Simulation summary

Ba2SrCaTa2O9 in P-3m1 was studied in r²SCAN (remark: doubtful: the cell and its end members may not have kept one structure), where its energy of mixing from Ba3CaTa2O9 and Sr3CaTa2O9 in the P-3m1 structure equals -4.504 meV/atom.